Calculated properties

Hf3BSe3 (space group P2_1/m), (010) face, 5.3 Å thick film by DFT (PBEsol) -> density of electronic states g(E) within roughly 0.2 eV on either side of the Fermi level 0.581 states/eV per atom
NiSiO3 (space group C2/c), neutral O vacancy (site 1 of 3), 40-atom cell, from the pure elements by r2SCAN meta-GGA (remark: doubtful: the run may have ended in a false, metastable or unconverged electronic or spin state) -> energy of formation 5.57 eV
Ni2AgIn2 (space group P3m1), (11-20) face, 4.3 Å thick film by HSEsol -> theoretical electronic band gap 0.00 eV
V4C2Si (space group Cmcm) by r2SCAN+D3(BJ) -> density of electronic states g(E) within roughly 0.4 eV on either side of the Fermi level 0.561 states/eV per atom